bulk AlSb (F-43m) in which Si substitutes for 6.25% of the Sb (N_Si = 1.1×10²¹ cm⁻³) (periodic dopant array, charge state q = 0, cell fixed to the undoped r2SCAN+rVV10 lattice, no SOC) was studied in r2SCAN meta-GGA (remark: the same calculation in HSE06 missed its lab check), where its calculated change in the band gap on doping (between the host-like band edges) equals -0.044 eV.
Within HSE06 on r²SCAN geometries, an O atom (bonded to 3 In and 1 Ga; 3.39 Å from the defect) at an O vacancy holding one H (charge +1; as H on metal; the missing O was bonded to 1 In and 2 Ga; nearest metals In at 1.6 Å, Ga at 1.9 Å, Ga at 3.2 Å, In at 3.2 Å and Ga at 3.3 Å) in amorphous In-Ga mixed oxide with a molar In-to-Ga ratio of 2:1 (remark: such values missed their lab check; a learned potential made the glass; includes a lasting rearrangement of the glass) is found to have a quadrupole coupling C_Q of ¹⁷O of 2.40 MHz.
Within r²SCAN+rVV10, a surface Ga atom (bonded to H and 3 O; 0.1 Å above the adsorbate-free surface's top heavy atom) beside reacted GeH4 (split into GeH3 (on O) and H (on Ga)) on clean β-Ga₂O₃(010) surface (adsorbate coverage of 0.73 per nm²) (remark: the surface is metastable, as it has a lower form; other products may be lower) is found to have a bond length Ga-H of 1.53 Å, a shortest bond length Ga-O of 1.86 Å and a longest bond length Ga-O of 1.93 Å.
a (0001) slab in vacuum with 6 cation layers cleaved from bulk wurtzite ZnO (space group P6_3mc) ((2×2) surface cell, NH₂⁻ on the positive face and H⁺ on the negative face, 1 of each added per 36 Å²) was studied in r²SCAN on r²SCAN+rVV10 geometries (remark: not checked against measurements; unsure, as the film's gap is nearly or fully closed in r2SCAN+rVV10; includes the effect of the field from its faces' net charge; the bare film is only metastable), where its energy change from the bare film (per pair of charges put on the faces, taking up NH3, negative if favorable) equals -3.375 eV.